DFT results

| crystal | case | method | remark | result |
|---|---|---|---|---|
| dimerized Ge(100)-(2×1), θ(H) = 1 ML, one H on every dimer atom | reaction Ge-H* + AlMe2(OiPr) → Ge-AlMe(OiPr)* + CH4 (ligand exchange on a hydrogen-ended surface), 1.28 nm² simulation cell | transition-state theory on HSE06-D3(BJ)//r²SCAN+rVV10 | not checked against measurements | log10 of the rate constant of crossing the barrier in s⁻¹ (from the adsorbed state, 100 °C) -0.5; log10 of the rate constant of crossing the barrier in s⁻¹ (from the adsorbed state, 200 °C) 2.4; log10 of the rate constant of crossing the barrier in s⁻¹ (from the adsorbed state, 300 °C) 4.2; log10 of the rate constant of crossing the barrier in s⁻¹ (from the adsorbed state, 400 °C) 5.5 |
| gas-phase dissociative electron attachment e⁻ + ZnH(SiMe3) → Zn(SiMe3) + H⁻ | - | ωB97M-V//ωB97X-D3(BJ) | not checked against measurements | thermochemical threshold energy at 0 K 2.47 eV |
| gaseous SnH(NH2)3 | name: triamidohydridotin | PBE0-D3(BJ)//ωB97X-D3(BJ) | not checked against measurements; the ion is at best metastable | adiabatic electron affinity -0.05 eV; anion vertical detachment energy 1.35 eV |
| gaseous zirconium tetraiodide (ZrI4) | Zr atom (bonded to 4 I), gas phase, single molecule | PBEsol ΔSCF on r²SCAN+rVV10 geometries | its lab check passed, but lacked some of these elements; its calibration, in a metal, may not carry over; less sure for a transition metal in a compound | core-level Zr 3d5/2 binding energy (from the vacuum level, calibrated to one measured line) 187.72 eV |
| OH-terminated amorphous Al2O3 (7.2 OH nm⁻²) | reaction Hf(NEtMe)4 → Hf(NEtMe)3* + NEtMe* (Hf(NEtMe)4 = tetrakis(ethylmethylamido)hafnium), 2.22 nm² periodic slab model | rev-vdW-DF2//r²SCAN+rVV10 | r2SCAN+rVV10 missed its lab check on barriers; includes a surface proton's move; one patch of a glass that a learned potential made; the slab has a lower form | activation barrier (from the adsorbed state) 0.88 eV |
| bare (110)-oriented molybdenum surface | Ga atom (in C4H10Ga; bonded to 2 C, and to 4 Mo of the surface) of reacted GaEt3 (split into C4H10Ga (on Mo) and C2H5 (on Mo)), adsorption density 0.89 nm⁻² | RPBE ΔSCF on r²SCAN+rVV10 geometries | not checked against measurements; other products may be lower | core-level Ga 2p3/2 binding-energy shift (relative to Ga bonded to 3 C in gaseous GaEt3, after adding the adsorbate-free surface's work function) -2.15 eV |
| RuHF2⁺ + H + 2e⁻ channel in electron ionization of gaseous RuH2F2 | - | r²SCAN-D4//ωB97X-D3(BJ) | not checked against measurements | thermochemical threshold energy at 0 K 12.84 eV |
| clean GaN(10-10) | band of the antisymmetric Ga-N stretch of NH bonded to three Ga (mixed with the skeletal bend at NH bonded to three Ga; 2 modes per cell) at the reacting site after the step H2O(g) → OH* + H* (at two bonded surface atoms (bare Ga and bare N)), slab model with a cell area of 1.3 nm² | r²SCAN+rVV10 | not checked against measurements; the product may have lower forms; less sure, as it couples to atoms that were held | infrared intensity (per cell, field normal to the surface) 0.6 km/mol |
| O at the Σ7 symmetric tilt grain boundary of bcc W with boundary plane (321) and tilt axis [-111] | lowest-energy site, one solute atom per 0.94 nm² | r²SCAN | - | shortest O-W distance from the solute 2.02 Å; Bader charge of the O solute -1.27 e; Voronoi volume of the O solute 13.0 Å³ |
| cubic rocksalt (B1) AlN with calcium and hafnium substituting 8.33% and 8.33% of the cations, respectively | 0 GPa, Al40Ca4Hf4N48 quasirandom supercell, single configuration | HSE06 on r²SCAN+rVV10 geometries | not checked against measurements | highest filled level relative to the wurtzite phase's (aligned at the anions) 0.26 eV; lowest empty level relative to the wurtzite phase's (aligned at the anions) -0.04 eV |
| TiO2 in the α-PbO2 structure with 1 Ti replaced by Zr in a cell of 16 formula units | vanishing stress tensor | GGA-PBEsol | the same calculation in r2SCAN+rVV10 missed its lab check; these methods wrongly put other TiO2 phases below rutile; the α-PbO2-type cell's phonons weren't tested | energy relative to the rutile phase -31.3 meV per formula unit |
| amorphous InGaZnO4 with a surface OH concentration of 6.9 per nm² | reaction O-Ga(NMe2)2* + H2O → O-Ga(NMe2)(OH)* + HNMe2 (co-reactant's ligand exchange; following O-H* + Ga(NMe2)3 → O-Ga(NMe2)2* + HNMe2; the grafted Ga is bonded to one O and one OH of the surface), 1.16 nm² simulation cell | rev-vdW-DF2//r²SCAN+rVV10 | r2SCAN+rVV10 missed its lab check on barriers; a higher saddle may lie on the way; a lower path may exist; one patch of a glass that a learned potential made | activation barrier (from the adsorbed state) 0.68 eV; transition-state energy (relative to the separated reactants) 0.09 eV; reverse barrier (from the adsorbed products) 0.45 eV |
| Pca2_1 HfO2:Ce (12.5% of cation sites) with the dopants placed in successive adjacent cation planes perpendicular to the polar phase's c axis | no external stress, supercell composition Hf28Ce4O64 | GGA-PBEsol | not checked against measurements | mean optical permittivity 5.49 |
| titanium-doped tetragonal-phase HfO2 (P42/nmc), doping level 3.12% of cation sites | 0 GPa, Hf31TiO64 quasirandom supercell, single configuration | r²SCAN+rVV10 | - | mean Bader charge of Ti 2.33 e; mean Bader charge of Hf 2.74 e; mean Bader charge of O -1.36 e |
| bare (111)-oriented rhodium surface | C atom (in C10H10Co2O4; bonded to O and Co, and to 3 Rh of the surface) of reacted dicobalt hexacarbonyl tert-butylacetylene (split into C10H10Co2O4 (on Rh) and 2 × CO (on Rh)), adsorption density 1.01 nm⁻² | PBEsol ΔSCF on r²SCAN+rVV10 geometries | not checked against measurements; other products may be lower | core-level C 1s binding-energy shift (relative to C bonded to O and Co in gaseous CCTBA, after adding the adsorbate-free surface's work function) -2.44 eV |
| gaseous Te(NMe2)⁺ | singlet, cation of: (dimethylamido)tellurium | ωB97X-D3(BJ) | - | Te-N distance 1.896 Å |